HSE06 on r²SCAN+rVV10 geometries gives ZrO2:Mg (Pca2₁, 3.12% cation-site substitution, 1.56% of O sites vacant for charge balance) (0% biaxial strain relative to the polar phase's (001) plane, lowest-energy orientation for this phase, one Zr31MgO63 SQS cell) (remark: not checked against measurements) an energy relative to the polar orthorhombic Pca2_1 film of 0.0 meV per formula unit.
HSE06 on r²SCAN geometries predicts that a Ga atom (bonded to 4 O; 3.57 Å from the defect) at an O vacancy (charge +2; the missing O was bonded to 2 In and 1 Zn; nearest metals Zn at 2.8 Å, In at 2.9 Å, Zn at 3.2 Å, In at 3.3 Å and Ga at 3.6 Å) in low-density non-crystalline InGaZnO4 (mass density 5.53 g/cm³) (remark: such values missed their lab check; a learned potential made the glass) has a gallium-71 quadrupolar coupling C_Q of -9.4 MHz.
r²SCAN with semicore states gives an O atom (bonded to 3 In and 1 Zn at 1.99 to 2.18 Å) in amorphous In-Ga-Zn-O (In:Ga:Zn = 3:1:2) (melt-quench model no. 5, without defects) (remark: such values missed their lab check; a learned potential made the glass; the sign means little, as η is near 1) a ¹⁷O quadrupolar coupling constant C_Q of 1.41 MHz.
rev-vdW-DF2 gives Cu(111) with an adlayer of F atoms (supercell area of 0.9 nm²) a work function at a coverage of 1.1 per nm² of 5.22 eV, a layer-averaged Bader charge of the adsorbates at a surface density of 1.1 nm⁻² of -0.69 e, a work function at a coverage of 4.4 per nm² of 5.89 eV, a layer-averaged Bader charge of the adsorbates at a surface density of 4.4 nm⁻² of -0.68 e, a work function at a coverage of 6.7 per nm² of 6.41 eV and a layer-averaged Bader charge of the adsorbates at a surface density of 6.7 nm⁻² of -0.66 e.
RPBE on rescaled r²SCAN geometries predicts that a free-standing (100) nanofilm (thickness 0.41 nm) of Ag (space group Fm-3m, #225) (2 monolayers) (remark: this method missed its lab check on elements' work functions) has a work function of 4.25 eV.
scalar-relativistic ωB97M-V gives the Ti + In system (two neutral atoms in free space) (lowest electronic state found, relative to the separated-atom limit) (remark: not checked against measurements) an interatomic potential energy U(r) at r = 1.2 Å of 68.43 eV, an interatomic potential energy U(r) at r = 1.3 Å of 46.41 eV, an interatomic potential energy U(r) at r = 1.4 Å of 31.64 eV, an interatomic potential energy U(r) at r = 1.5 Å of 21.69 eV, an interatomic potential energy U(r) at r = 1.6 Å of 14.84 eV and an interatomic potential energy U(r) at r = 1.8 Å of 6.888 eV.
r²SCAN+rVV10 gives polar orthorhombic (Pca21) ZrO2 with Ca on 3.12% of the cation sites and compensating vacancies on 1.56% of the O sites ((001) film at +1% biaxial strain, one quasi-random Zr31CaO63 cell, single domain, axis 1 the long one and 3 along the polarization as counted from fluorite) (remark: not checked against measurements) an e33 of -1.79 C/m2, an e31 of -1.93 C/m2, an e32 of -1.94 C/m2, an e15 of -0.34 C/m2 and an e24 of 0.62 C/m2.
TASK on r²SCAN geometries predicts that Si3Ge (P-4m2) with a substitutional B concentration of 7.5×10²⁰/cm³ (2.08% of Si lattice sites) (ordered alloy, periodic array of neutral dopants, site beside 4 Si, at the undoped r2SCAN lattice, site symmetry -42m, no spin-orbit coupling) (remark: the same calculation in HSE06 missed its lab check; another form is close in energy, and other methods may prefer it) has a conductivity effective mass along c for the undoped host with rigid bands at the same hole concentration of 0.314 mₑ and a rigid-band basal-plane (⊥ c) hole optical mass of the dopant-free host at the same carrier concentration of 0.315 mₑ.